Calculated properties

protonolysis reaction Ti(OH)Br₃(g) + H₂O(g) → Ti(OH)₂Br₂(g) + HBr(g) by PW6B95-D3(BJ)//ωB97X-D3(BJ) (remark: the same calculation in ωB97M-V missed its lab check on transition metals' reaction enthalpies) -> heat of reaction ΔH at 298 K 17.4 kJ mol⁻¹
anatase TiO₂ (I41/amd) doped with Ta on 6.25% of the Ti sites (1.8×10²¹ cm⁻³), periodically doped with neutral impurities, r2SCAN cell parameters from before doping, excluding SOC by r2SCAN (remark: not checked against measurements) -> doping-induced valence band edge shift (aligned at the host cores) -0.117 eV, retained spectral weight at the valence band maximum (VBM) 99 %, Ta share of the VB edge 0.2 %, CBM energy of the doped crystal relative to the pristine CBM, after alignment at the host cores 0.023 eV, unfolded weight at the conduction band edge Ec 99 %, Ta share of the CB edge 3.2 %
niobium segregated at the Ru(0001)∥Ta-terminated WC-type TaN(0001) coincidence interface, areal solute density 1/1.01 nm⁻², commensurate 16:13 surface cells, θ = 13.9°, ε(TaN) = 2.2%, 2.2% by r2SCAN (remark: not checked against measurements; an idealized interface, with no sites tried inside the TaN; the host has moments that may be an artifact; the conductor would break within itself first) -> surface segregation energy E_seg^surf relative to substitution in bulk Ru, solute on the Ru fracture surface (negative if bound) -0.58 eV
a single Ge adatom on bare cubic TaN(100), distorted by transition-state theory on rev-vdW-DF2 (remark: the same calculation in r2SCAN+rVV10 missed its lab check on barriers; a soft, vacancy-free slab, unlike the real crystal) -> single-path hopping rate in the most favourable direction at 25 °C 0.016 s⁻¹, single-path hopping rate in the most favourable direction at 100 °C 11 s⁻¹, single-path hopping rate in the most favourable direction at 250 °C 20000 s⁻¹, single-path hopping rate in the most favourable direction at 400 °C 1.2e+06 s⁻¹
unsupported (101) thin film of I41/amd anatase TiO₂ with a thickness of 6 metal-atom layers, 2×1 surface cell, unpassivated surfaces, 1 La_Ti and 1 F_O co-doping per 39 Å² supercell, dopants in the next-to-outermost cation layer by r²SCAN+rVV10 (remark: not checked against measurements) -> solution energy (taking up hexagonal La2O3 and HF and giving off rutile TiO2 and H2O) 0.698 eV per La, doping-induced shift of the dopant-side vacuum level relative to the far-side vacuum level -0.65 eV
the gas-phase oxidative addition RhH(CO)3 + HF → RhH2F(CO)3 by ωB97X-D3(BJ) -> Hirshfeld charge on Rh in the product 0.30 e
MoSi₂ (space group I4/mmm), Pd incorporated on the Mo sublattice, Δμi ≤ 0 and vacancy E_f ≥ 0 as the only bounds on the rich limits, no limits from other compounds by r2SCAN (remark: not checked against measurements; may not be converged with the cell's size) -> heat of solution of bulk palladium at the Mo-rich limit 2.37 eV, heat of solution of bulk palladium at the Si-rich limit 0.96 eV
fcc Ir(111) / melt-quenched Ti₃SiN₄ (≈ 10 Å) / fcc Ir(111) trilayer, most stable of 3 small sampled cells, bottom-to-top order, close-packed rows aligned, the two electrodes aligned by LAK + Landauer transport (remark: the same calculation in r2SCAN missed its lab check on sharp joins of pure metals; a learned potential made the glass; the film has at least partly crystallized) -> RA product 14.3 fΩ m², average reflection probability R 96.4 %, conductance per area from the Landauer formula 0.06738 ×10¹⁵ S/m²
a-InGaZnO₄ (low density, 5.53 g/cc), O atom (neighbours Zn at 1.92 Å (which has 3 O), In at 2.07 Å (6 O), In at 2.14 Å (4 O); 2.65 Å from the defect) at an O vacancy with one H 2.2 Å away (charge -1; as H on metal; the missing O was bonded to 2 In and 1 Ga; the metals nearest to the vacant site are In at 1.4 Å, In at 1.9 Å, Ga at 2.9 Å, Zn at 3.0 Å and Ga at 3.1 Å) by r2SCAN (remark: such values missed their lab check; a learned potential made the glass; it may ionize in a larger cell; metals trap two of the electrons, and in HSE06 such forms are almost never as stable as charge +1) -> oxygen-17 quadrupolar coupling C_Q 4.34 MHz, η (EFG) 0.37
O₂ adsorbed on InP(100)-(2×2), ending in P dimers with one H each, non-dissociative adsorption, θ = 0.72 nm⁻² by r²SCAN+rVV10 (remark: a bond of the surface opens) -> sum of the net atomic Bader charges over the adsorbate -1.54 e, adsorbate-induced shift of the vacuum level 0.00 eV, adsorbate spin magnetic moment from Hirshfeld partitioning (absolute value) 0.00 μB
amorphous Si₄₀C₄₄H₆₀ (SiC:H, [H] = 42 at.%), reaction Si-H + CH3OH → Si-OCH3 + H2 of one molecule with one Si-H bond, 3 typical bonds, averaged by r²SCAN+rVV10 (remark: barely checked against measurements; the glass is a bond-switching model; probably about 0.2 eV too low, to judge by coupled cluster on molecules) -> energy of the activated complex relative to the free gas and the bare glass 2.49 eV, activation energy relative to the molecule's lowest-energy state next to the bond 2.30 eV
β-Si3N4(0001) with 6.0 NH2 and 6.0 NH per nm², etch step (*N)2(*NH)SiCl + HCl(g) → (*N)(*NH)SiCl2 + *NH (HCl breaking the Si-N back bond (to *N)), 1.50 nm² cell by r²SCAN+rVV10 (remark: a proton is already shared or passed in the adsorbed state; the saddle covers only part of the step) -> zero-point energy correction to the barrier relative to the adsorbed reactant -0.02 eV